DFT results

Compound; Space group; Case; Functional; Remark; Result
(010) RbAgH2Br4 surface; No. 23; 12.1 Å thick film; TPSS; doubtful: it includes the strain energy of another functional's geometry; surface formation energy 0.00 J/m^2
(11-20) CsAuF6 surface; No. 166; 4.0 Å thick film; r2SCAN; -; VBM depth below vacuum 9.01 eV
(100) CaGa2SiN4 surface; No. 121; 12.3 Å thick film; HISS+SOC; -; VBM depth below vacuum 6.52 eV
Co2WSi2; I4/mmm; (100) surface, 3.5 Å film; PBEsol+SOC; -; "D(E) averaged from about 0.2 eV below to about 0.2 eV above E_F 0.958 states/eV per atom; largest on-site spin moment 0.880 μ_B; highest atom-resolved orbital moment m_L in absolute value 0.078 μ_B"
ordered Hg0.5Mg0.5Te; No. 160; neutral mercury-on-tellurium antisite defect (next to 1 Hg and 3 Mg), vs. pure elements, 28 atoms/cell; PBEsol; -; formation enthalpy 2.07 eV
(0001) CoNi3Cu2 surface; No. 164; 18.2 Å thick film; HSE06; doubtful; WF 5.24 eV
Ag2CrBr6; No. 148; isolated sheet, 2L; HSE06; doubtful: the run may have ended in a false, metastable or unconverged electronic or spin state; largest on-site spin moment 3.072 μ_B
Cd2Zn4S3Se3; No. 6; zinc-site gold (site 1 of 4), 1-in-8 replacement; r2SCAN+D3(BJ); -; substitution energy E_sub 2.71 eV
(110) KF surface; No. 221; 9.0 Å thick film; PBEsol; -; surface formation energy 0.32 J/m^2
Ca4ZnSn2; R-3m; neutral Ca vacancy (5-fold site), 28-atom cell; HSE06; -; calculated ε(lowest unoccupied) − ε(highest occupied) 0.000 eV
Y4HfC3N2; No. 8; -; r2SCAN; -; "ρ 6.689 g/cm3; ⟨d_NN⟩ 2.349 Å; a-axis length 10.98 Å; lattice parameter b 4.922 Å; cell length c 7.741 Å; interaxial angle β in the conventional cell 134.8 °"
(110) GeO2 surface; No. 12; 11.3 Å thick film; SCAN+rVV10; doubtful: it includes the strain energy of another functional's geometry; surface formation energy 2.12 J/m^2